Simulation summary

| compound | space group | system | functional | remark | computed VBM–CBM gap [eV] | experiment |
|---|---|---|---|---|---|---|
| V3Ti | Cmmm | - | HSE06 | - | 0.00 | - |
| CsCl-type CoSi | Pm-3m | -0.5% uniaxial strain along [001] | HSE06 | - | 0.00 | - |
| Rb2CdF2Br2 | I4/mmm | - | B3LYP+SOC | - | 4.53 | - |
| indium bismuth oxide (InBiO2) | P63/mmc | biaxial ε∥ = -3.6%, (11-20) plane | r²SCAN | - | 0.00 | - |
| Pt3IrSi2 | P-4m2 | - | HSE12s | - | 0.00 | - |
| HfIrBi | F-43m | on the lattice of HfCoBi | evGW0@r2SCAN | - | 1.04 | - |
| GePTe3 | R-3 | - | r2SCAN+D3(BJ) | doubtful: it relaxed to a cell whose proportions differ from the given one's by over 8% | 0.62 | - |
| cadmium magnesium oxide (CdMgO2) | P4/mmm | - | TM | - | 0.46 | - |
| CsRbK4Te2H2 | I4/mmm | -4.5% [110] uniaxial strain, lateral dimensions fixed | HSE06 | - | 3.12 | - |
| Nb-Cr compound Nb6Cr | C2/m | - | r²SCAN | - | 0.00 | - |
| Pb4SeTe3 | Cmmm | - | HISS | - | 0.83 | - |
| Ge3S4Te2 | P3m1 | on the lattice of Sn3S4Te2 | rVV10 | - | 0.00 | - |
| Ba-Mg-Ag-In compound BaMgAg2In | I-4m2 | - | HSE06 | - | 0.00 | - |
| Ca-La-Pd compound CaLaPd | I4mm | - | PBEsol | - | 0.00 | - |
| In2Pd3Zn | P4/mmm | - | HSE06 | - | 0.00 | - |
| Ca2CdTe2S | Immm | in the unit cell of Ca2MgTe2S | HSE06 | - | 1.50 | - |
| Ti-Rh compound TiRh2 | Cmmm | biaxially strained by +1% in the (001) plane, cell otherwise fixed | HSE06 | - | 0.00 | - |
| Al4NP2As | P-4m2 | in the unit cell of Ga4NP2As | r2SCAN+rVV10 | - | 1.22 | - |
| Ba-Sr-Al compound BaSrAl4 | F-43m | - | HSE06 | - | 0.00 | - |
| beryllium zinc selenide (Be2ZnSe3) | Cc | biaxial ε∥ = +1.2%, (001) plane | r²SCAN | - | 3.07 | - |
| Al2S2ClBr | Cm | biaxially strained by +2.4% in the (010) plane, cell otherwise fixed | HISS | - | 5.02 | - |
| Cd4Zn2SSe5 | P3m1 | - | r²SCAN | - | 1.18 | - |
| Al3As2Sb | I-4m2 | biaxially strained by -4.5% in the (001) plane, cell otherwise fixed | DD-r2SCANH | - | 1.55 | - |
| ZnTiO3 | Pnma | - | M11 | - | 9.52 | ZnTiO3 (R-3): band gap = 3.06 eV |